Relaxed structures from a DFT study of interstitial Zn at the As core of the 30° Shockley partial in AlAs (F-43m)

They can include metastable forms and reference structures, such as a clean host or a free molecule. Learned potentials proposed many of the starting structures, and made any amorphous part.

The defect in the dipole's cell (Al288As288Zn, charge +1, net moment 1 μB), relaxed in r2SCAN:
577
Lattice="21.4726 -19.6914 0.9582 20.3661 19.6914 -0.876 0 0 16.0645" pbc="T T T"
As 12.513 9.417 -0.376
Al 14.85 10.229 -0.256
Al 28.771 10.256 -0.313
As 17.216 6.142 -0.204
As 24.187 6.138 -0.173
Al 19.541 6.954 -0.171
Al 26.496 6.959 -0.228
As 19.516 9.412 -0.187
As 26.468 9.416 -0.233
Al 21.837 10.229 -0.182
As 14.875 12.695 -0.234
Al 17.21 13.508 -0.158
Al 24.159 13.509 -0.178
As 21.947 2.858 -0.09
Al 17.284 3.685 -0.135
Al 24.254 3.682 -0.114
As 21.843 12.69 -0.148
As 17.273 15.97 -0.072
As 24.197 15.972 -0.103
Al 22.073 0.403 0.032
Al 19.607 16.804 -0.046
As 12.848 -0.42 0.132
Al 15.156 0.419 0.053
Al 26.908 -2.866 0.23
Al 12.976 -2.888 0.276
As 29.341 -6.957 0.385
As 31.689 -3.604 0.377
Zn 9.67 -0.672 0.425
Al 10.707 -6.2 0.466
Al 31.668 -6.094 0.477
As 10.68 -3.737 0.466
As 8.393 -6.988 0.594
Al 6.141 -2.889 0.714
Al 34.044 -2.837 0.817
As 6.292 -0.413 0.841
Al 3.996 0.43 0.934
As 41.259 -0.423 1.06
Al 38.965 0.416 1.117
As 34.221 -0.384 1.204
As 4.245 2.881 1.2
Al 6.596 3.69 1.264
As 6.655 6.15 1.367
Al 34.559 3.763 1.471
As 34.588 6.206 1.507
As 32.247 3.03 1.65
Al 9.001 6.932 1.552
Al 11.346 10.26 1.61
As 11.427 2.821 1.682
As 13.704 6.137 1.713
Al 29.951 7.018 1.656
As 29.938 9.463 1.674
Al 13.761 3.678 1.792
Al 27.713 3.694 1.835
As 20.708 6.135 1.844
As 27.662 6.152 1.773
Al 16.038 6.954 1.79
Al 23.023 6.951 1.835
As 16.021 9.415 1.764
As 22.993 9.408 1.823
Al 18.35 10.23 1.818
Al 25.306 10.223 1.785
As 25.297 12.678 1.819
As 18.46 2.862 1.893
As 25.418 2.861 1.898
Al 20.777 3.679 1.906
As 18.366 12.691 1.852
Al 20.691 13.512 1.869
Al 23.067 16.81 1.931
As 23.259 -0.422 2.042
As 30.1 -0.429 1.968
Al 18.606 0.409 2.043
Al 25.559 0.406 2.014
As 20.745 15.973 1.952
As 16.299 -0.415 2.082
As 18.758 -16.815 2.201
Al 21.076 -15.984 2.165
As 21.143 -13.525 2.244
Al 21.142 -6.148 2.25
As 21.083 -3.691 2.18
Al 16.43 -2.871 2.202
Al 23.399 -2.876 2.185
Al 11.781 0.436 2.206
Al 32.239 0.672 2.23
Al 16.533 -12.684 2.303
Al 23.467 -12.704 2.254
As 16.534 -10.231 2.328
As 23.492 -10.244 2.282
Al 18.848 -9.418 2.283
Al 25.82 -9.432 2.325
As 18.826 -6.962 2.265
As 25.813 -6.97 2.297
Al 14.178 -6.156 2.34
As 14.125 -3.697 2.288
As 28.101 -3.69 2.276
Al 30.425 -2.85 2.321
Al 11.889 -9.429 2.446
Al 28.141 -6.153 2.368
As 30.496 -10.281 2.468
As 11.868 -6.974 2.467
As 32.839 -6.95 2.515
Al 7.238 -6.202 2.627
Al 9.557 -3.015 2.571
Al 35.183 -6.166 2.723
As 7.243 -3.752 2.699
As 35.239 -3.701 2.806
As 9.617 -0.575 2.758
Al 37.595 -2.892 2.903
As 2.865 -0.415 2.945
Al 7.416 0.451 2.899
Al 0.563 0.419 3.01
As 37.816 -0.435 3.105
Al 35.531 0.387 3.188
As 7.782 2.866 3.284
As 35.673 2.86 3.435
Al 33.432 7.009 3.53
Al 10.167 3.596 3.618
As 10.175 6.079 3.595
As 12.511 9.415 3.642
Al 31.125 3.839 3.678
As 31.102 6.266 3.662
Al 12.507 6.938 3.697
Al 28.777 10.241 3.703
As 14.956 2.854 3.834
As 28.879 2.868 3.833
As 17.214 6.138 3.813
As 24.191 6.137 3.841
Al 19.54 6.952 3.845
Al 26.498 6.961 3.786
As 19.514 9.41 3.828
As 26.47 9.415 3.782
Al 14.846 10.231 3.762
Al 21.835 10.228 3.835
As 14.868 12.699 3.786
Al 24.157 13.508 3.843
As 21.95 2.858 3.922
Al 17.283 3.681 3.884
Al 24.254 3.68 3.9
As 21.841 12.688 3.869
Al 17.203 13.509 3.862
As 24.198 15.971 3.921
As 19.797 -0.417 4.048
Al 22.097 0.404 4.037
Al 28.972 0.397 3.99
As 17.259 15.971 3.953
Al 19.592 16.805 3.972
As 26.686 -0.425 4.055
Al 15.169 0.409 4.104
As 22.222 -16.811 4.165
Al 17.611 -15.987 4.224
Al 24.554 -15.983 4.175
As 17.608 -3.695 4.204
As 24.578 -3.699 4.215
Al 19.915 -2.872 4.177
As 12.878 -0.437 4.237
As 17.671 -13.526 4.295
As 24.627 -13.523 4.262
Al 19.987 -12.703 4.259
Al 26.96 -12.71 4.328
As 20.004 -10.243 4.288
As 26.994 -10.244 4.346
Al 15.376 -9.424 4.345
Al 22.324 -9.426 4.286
As 15.354 -6.971 4.331
As 22.309 -6.967 4.265
Al 17.663 -6.15 4.273
Al 24.633 -6.156 4.292
Al 12.987 -2.899 4.315
Al 26.897 -2.875 4.252
As 13.066 -10.241 4.425
As 29.342 -6.953 4.401
As 31.7 -3.603 4.39
Al 29.329 -9.431 4.452
Al 10.717 -6.21 4.515
Al 31.672 -6.095 4.491
As 8.401 -7.001 4.615
As 10.706 -3.757 4.569
Al 6.146 -2.894 4.745
Al 34.073 -2.868 4.814
As 6.313 -0.426 4.9
Al 4.017 0.426 4.977
Al 32.248 0.673 4.961
As 41.219 -0.421 5.077
Al 38.924 0.417 5.149
As 34.39 -0.441 5.21
As 4.244 2.881 5.223
Al 6.591 3.695 5.291
As 6.653 6.154 5.387
Al 34.575 3.761 5.461
As 34.593 6.204 5.517
Al 8.999 6.937 5.567
Al 11.344 10.262 5.626
As 11.394 2.778 5.699
As 32.278 3.006 5.65
As 13.693 6.115 5.728
Al 29.946 7.015 5.692
As 29.939 9.455 5.699
Al 13.741 3.647 5.807
Al 27.706 3.694 5.827
As 27.657 6.15 5.788
Al 16.029 6.942 5.806
Al 23.026 6.95 5.849
As 16.016 9.405 5.778
As 22.992 9.405 5.839
Al 18.346 10.222 5.833
Al 25.305 10.216 5.801
As 25.294 12.67 5.837
As 18.472 2.864 5.906
As 25.412 2.86 5.913
Al 20.785 3.681 5.921
As 20.711 6.136 5.859
As 18.362 12.683 5.865
Al 20.684 13.506 5.884
Al 23.049 16.808 5.943
As 30.26 -0.373 5.982
Al 25.537 0.405 6.048
As 20.732 15.967 5.964
As 16.38 -0.426 6.079
As 23.244 -0.425 6.069
Al 18.661 0.412 6.051
As 18.746 -16.814 6.22
Al 21.066 -15.982 6.183
As 21.082 -3.693 6.198
Al 16.463 -2.883 6.215
Al 23.396 -2.878 6.204
As 21.139 -13.522 6.261
Al 16.535 -12.684 6.316
Al 23.463 -12.699 6.27
As 16.535 -10.232 6.345
As 23.491 -10.239 6.298
Al 18.848 -9.419 6.3
Al 25.821 -9.426 6.345
As 18.825 -6.963 6.283
As 25.819 -6.962 6.315
Al 21.141 -6.149 6.267
As 14.17 -3.728 6.293
As 28.12 -3.672 6.29
Al 30.447 -2.814 6.328
Al 11.667 0.375 6.256
Al 14.201 -6.183 6.352
Al 28.148 -6.139 6.384
As 30.494 -10.277 6.484
Al 11.905 -9.482 6.455
As 11.909 -7.048 6.463
As 32.835 -6.948 6.533
Al 7.237 -6.219 6.643
Al 9.545 -3.028 6.639
Al 35.177 -6.161 6.747
As 7.233 -3.772 6.727
As 35.222 -3.693 6.844
Al 37.575 -2.88 6.926
As 2.82 -0.417 6.944
Al 0.537 0.425 7.008
Al 7.354 0.437 6.983
As 37.744 -0.416 7.146
As 9.538 -0.614 7.247
Al 35.453 0.453 7.267
As 7.774 2.858 7.307
As 35.659 2.903 7.463
Al 10.164 3.602 7.631
As 10.172 6.083 7.608
Al 33.434 6.987 7.551
Al 31.112 3.758 7.674
As 31.115 6.204 7.671
Al 12.506 6.938 7.709
As 12.511 9.415 7.656
Al 28.77 10.235 7.72
As 14.972 2.856 7.841
As 28.85 2.886 7.842
As 17.218 6.141 7.826
Al 26.495 6.951 7.805
As 19.513 9.41 7.845
As 26.466 9.405 7.799
Al 14.847 10.227 7.775
As 14.871 12.692 7.798
Al 29.031 0.444 7.948
As 21.952 2.858 7.941
Al 17.291 3.686 7.893
Al 24.257 3.68 7.918
As 24.187 6.135 7.859
Al 19.542 6.953 7.86
Al 21.833 10.225 7.85
As 21.833 12.683 7.885
Al 17.204 13.506 7.874
Al 24.147 13.5 7.856
As 24.167 15.959 7.933
As 17.26 15.967 7.96
Al 19.59 16.804 7.985
As 13.004 -0.47 8.141
As 19.796 -0.418 8.083
As 26.737 -0.414 8.053
Al 15.25 0.415 8.068
Al 22.092 0.403 8.067
As 22.216 -16.808 8.18
Al 17.608 -15.979 8.246
Al 24.547 -15.977 8.191
As 17.615 -3.698 8.232
As 24.584 -3.691 8.231
Al 19.919 -2.873 8.199
As 17.669 -13.519 8.315
As 24.623 -13.518 8.277
Al 19.985 -12.698 8.277
Al 26.959 -12.713 8.349
As 20.004 -10.239 8.306
Al 22.324 -9.422 8.303
As 22.311 -6.963 8.283
Al 17.666 -6.155 8.295
Al 24.635 -6.151 8.308
Al 13.026 -2.932 8.306
Al 26.906 -2.867 8.262
As 26.993 -10.247 8.365
Al 15.374 -9.434 8.366
As 15.357 -6.98 8.358
As 29.339 -6.953 8.418
As 31.688 -3.602 8.409
As 13.065 -10.261 8.455
Al 29.327 -9.431 8.469
Al 10.75 -6.322 8.494
Al 31.668 -6.092 8.509
As 10.79 -3.91 8.5
As 8.404 -7.016 8.627
Al 6.103 -2.902 8.749
Al 34.043 -2.836 8.849
As 6.137 -0.43 8.9
Al 3.896 0.447 8.993
As 41.227 -0.423 9.086
Al 38.943 0.418 9.145
As 34.223 -0.383 9.235
As 4.23 2.889 9.241
Al 6.595 3.679 9.313
As 6.652 6.143 9.409
Al 34.558 3.762 9.508
As 34.588 6.204 9.55
Al 8.998 6.933 9.584
Al 11.344 10.26 9.641
As 11.445 2.816 9.688
As 32.247 3.029 9.684
As 13.708 6.137 9.739
Al 29.951 7.007 9.69
As 29.941 9.448 9.708
As 9.596 -0.623 9.798
Al 13.77 3.678 9.813
As 27.66 6.146 9.806
Al 16.04 6.955 9.821
As 16.02 9.415 9.796
Al 25.307 10.221 9.815
As 25.3 12.676 9.845
As 18.468 2.864 9.922
As 25.417 2.859 9.933
Al 20.782 3.681 9.937
Al 27.712 3.69 9.869
As 20.71 6.136 9.875
Al 23.025 6.951 9.866
As 22.993 9.408 9.854
Al 18.349 10.228 9.85
As 18.359 12.688 9.884
Al 20.682 13.507 9.901
As 30.1 -0.428 10.002
As 20.723 15.967 9.984
Al 23.039 16.804 9.959
As 16.351 -0.42 10.11
As 23.261 -0.422 10.085
Al 11.795 0.399 10.059
Al 18.64 0.412 10.08
Al 25.56 0.405 10.051
As 18.748 -16.813 10.234
Al 21.064 -15.979 10.199
As 21.086 -3.691 10.22
Al 16.46 -2.877 10.234
Al 23.401 -2.876 10.222
As 21.137 -13.52 10.277
Al 16.532 -12.685 10.339
Al 23.461 -12.699 10.288
As 23.489 -10.24 10.315
Al 18.848 -9.419 10.32
As 18.827 -6.963 10.306
As 25.812 -6.968 10.332
Al 21.143 -6.148 10.286
As 14.168 -3.723 10.32
As 28.099 -3.689 10.31
Al 32.241 0.671 10.265
As 16.534 -10.232 10.368
Al 25.817 -9.429 10.361
Al 14.197 -6.18 10.373
Al 28.14 -6.151 10.402
Al 9.573 -3.032 10.419
Al 30.425 -2.849 10.354
As 30.494 -10.28 10.5
Al 11.905 -9.481 10.485
As 11.906 -7.046 10.501
As 32.837 -6.95 10.547
Al 7.243 -6.204 10.647
As 7.255 -3.752 10.708
Al 35.181 -6.166 10.756
As 35.236 -3.702 10.839
Al 7.482 0.398 10.793
Al 37.591 -2.891 10.937
As 2.775 -0.422 10.978
Al 0.502 0.427 11.045
As 37.813 -0.435 11.143
Al 35.528 0.386 11.225
As 7.824 2.812 11.304
As 35.671 2.86 11.472
Al 10.195 3.596 11.629
As 10.182 6.078 11.618
Al 33.433 7.01 11.578
Al 31.125 3.839 11.714
As 31.103 6.266 11.699
Al 12.513 6.942 11.723
As 12.513 9.418 11.672
Al 28.777 10.242 11.731
As 17.217 6.14 11.843
Al 26.498 6.961 11.818
As 26.47 9.415 11.813
Al 14.848 10.233 11.793
As 14.868 12.7 11.818
As 14.961 2.862 11.858
As 28.879 2.868 11.868
Al 17.287 3.683 11.911
Al 24.253 3.68 11.933
As 24.19 6.137 11.874
Al 19.542 6.953 11.876
As 19.516 9.411 11.86
Al 21.836 10.227 11.866
As 21.84 12.687 11.898
Al 17.202 13.509 11.895
Al 24.156 13.507 11.866
As 24.194 15.968 11.936
Al 28.973 0.398 12.025
As 21.948 2.858 11.957
As 17.256 15.97 11.988
Al 19.589 16.804 12.009
As 12.859 -0.441 12.133
As 19.791 -0.416 12.102
As 26.687 -0.425 12.092
Al 15.153 0.414 12.076
Al 22.093 0.404 12.08
As 22.209 -16.807 12.198
Al 24.542 -15.975 12.209
Al 19.915 -2.871 12.218
Al 17.607 -15.986 12.26
As 17.669 -13.525 12.332
As 24.621 -13.517 12.296
Al 19.985 -12.701 12.295
As 20.003 -10.242 12.324
Al 22.323 -9.425 12.321
As 22.309 -6.966 12.302
Al 24.632 -6.155 12.327
Al 17.663 -6.148 12.314
As 17.608 -3.691 12.253
As 24.578 -3.697 12.251
Al 12.99 -2.899 12.305
Al 26.898 -2.874 12.287
Al 26.958 -12.712 12.364
As 26.994 -10.246 12.38
Al 15.375 -9.422 12.387
As 15.353 -6.968 12.381
As 29.342 -6.954 12.433
As 31.7 -3.603 12.423
As 13.066 -10.24 12.486
Al 29.329 -9.433 12.486
Al 10.719 -6.218 12.487
Al 31.671 -6.096 12.524
As 10.71 -3.765 12.455
As 8.401 -7 12.637
Al 6.137 -2.89 12.743
Al 34.073 -2.869 12.848
As 6.271 -0.417 12.812
Al 3.985 0.431 12.948
Al 32.251 0.672 12.996
As 41.209 -0.423 13.13
As 34.392 -0.442 13.248
Al 38.917 0.416 13.193
As 4.25 2.878 13.242
Al 6.612 3.667 13.301
As 6.661 6.134 13.411
Al 34.575 3.763 13.5
As 34.594 6.206 13.561
Al 9.004 6.927 13.595
As 11.435 2.828 13.715
As 32.279 3.007 13.685
Al 29.947 7.026 13.725
As 29.937 9.468 13.733
Al 11.345 10.26 13.657
Al 13.765 3.68 13.834
As 13.707 6.139 13.758
As 27.658 6.155 13.821
Al 16.04 6.955 13.836
As 16.023 9.416 13.81
Al 25.306 10.22 13.831
As 18.462 2.864 13.94
As 25.412 2.862 13.947
Al 27.706 3.698 13.86
As 20.709 6.135 13.892
Al 23.025 6.95 13.882
As 22.992 9.407 13.87
Al 18.352 10.228 13.866
As 18.369 12.689 13.898
As 25.295 12.675 13.862
Al 20.692 13.51 13.915
As 30.262 -0.373 14.016
Al 20.779 3.678 13.954
As 20.747 15.971 13.995
Al 23.068 16.809 13.969
As 16.3 -0.413 14.112
As 23.242 -0.423 14.108
Al 11.729 0.418 14.12
Al 18.608 0.41 14.087
Al 25.535 0.407 14.083
Al 21.063 -15.981 14.218
As 21.08 -3.692 14.238
Al 16.433 -2.869 14.248
Al 23.395 -2.877 14.24
As 9.503 -0.581 14.16
As 18.743 -16.815 14.254
As 21.138 -13.522 14.295
Al 23.462 -12.699 14.305
As 23.492 -10.239 14.331
Al 18.848 -9.417 14.337
As 18.824 -6.961 14.323
As 25.82 -6.962 14.347
Al 21.14 -6.148 14.303
As 14.13 -3.696 14.328
As 28.122 -3.672 14.323
Al 16.536 -12.682 14.354
As 16.534 -10.229 14.385
Al 25.821 -9.425 14.377
Al 14.181 -6.155 14.387
Al 28.15 -6.14 14.417
Al 30.448 -2.814 14.361
As 30.496 -10.285 14.515
Al 11.89 -9.431 14.497
As 11.872 -6.978 14.503
Al 9.535 -3.017 14.473
As 32.836 -6.95 14.565
Al 7.234 -6.206 14.662
As 7.232 -3.757 14.73
Al 35.178 -6.161 14.78
As 35.224 -3.694 14.878
Al 7.379 0.449 14.856
Al 37.577 -2.881 14.962
As 2.864 -0.416 14.967
Al 0.568 0.421 15.045
As 37.748 -0.419 15.19
Al 35.456 0.451 15.305
As 7.796 2.847 15.33
As 35.662 2.9 15.497
As 10.178 6.08 15.641
Al 33.428 7.01 15.584
Al 10.182 3.599 15.654
Al 31.113 3.764 15.706
As 31.114 6.212 15.704
Al 12.511 6.941 15.743
As 14.957 2.864 15.879
As 28.852 2.89 15.874
Al 29.033 0.447 15.979
As 19.767 -0.416 16.111
As 26.74 -0.413 16.084
As 22.226 -16.811 16.208
Al 24.557 -15.982 16.215
Al 19.903 -2.871 16.231
Al 17.611 -15.981 16.281
As 17.672 -13.521 16.348
As 24.628 -13.523 16.307
Al 19.988 -12.7 16.312
As 20.007 -10.241 16.339
Al 22.327 -9.423 16.337
As 22.314 -6.964 16.315
Al 24.637 -6.151 16.34
Al 17.654 -6.146 16.327
As 17.592 -3.688 16.263
As 24.587 -3.691 16.263
Al 26.964 -12.717 16.37
As 26.996 -10.25 16.392
Al 15.367 -9.418 16.399
As 15.34 -6.962 16.39
As 13.053 -10.229 16.489
Al 29.33 -9.435 16.499
